Computed values

RPBE//r²SCAN+rVV10 run on α-cristobalite SiO2(101) with 4.9 single silanols per nm², reaction O-ZrI3* + H2O → O-ZrI2(OH)* + HI (co-reactant's ligand exchange; following O-H* + ZrI4 → O-ZrI3* + HI; the grafted Zr is bonded to one O and one OH of the surface), 1.63 nm² cell (remark: r2SCAN+rVV10 missed its lab check on barriers) finished: energy barrier relative to the adsorbed reactants = 1.29 eV, energy of the activated complex with the isolated reactants taken as zero = 0.55 eV, reverse barrier from the adsorbed products = 0.70 eV, overall kinetic barrier (largest E_later − E_earlier over all pairs of states, counting desorption) = 1.29 eV